Simulation summary

r²SCAN run on ZrZnGaAl (Pmmm) finished: average volume per atom = 16.6 Å^3/atom
r2SCAN+rVV10 run on La₃TaSb₅ (P6₃/mcm, #193) finished: average volume per atom = 27.6 Å^3/atom
r²SCAN run on Ba₂P (Pnma, #62) finished: average volume per atom = 35.3 Å^3/atom
r2SCAN+rVV10 run on Zr₂RhIrBi₂ (P4̄m2, #115) finished: average volume per atom = 21.9 Å^3/atom
r2SCAN+rVV10 run on ZrRu₂Zn (Fm3̄m, #225) finished: average volume per atom = 15.1 Å^3/atom
HSE06 run on Ag₂ZnSiS₄ (Pc, #7) finished: average volume per atom = 21.2 Å^3/atom
r²SCAN run on La2C2Cl (C2/m) finished: average volume per atom = 21.1 Å^3/atom
r²SCAN run on Ca₂AgTa₃O₁₀ (I4̄m2, #119) finished: average volume per atom = 14.0 Å^3/atom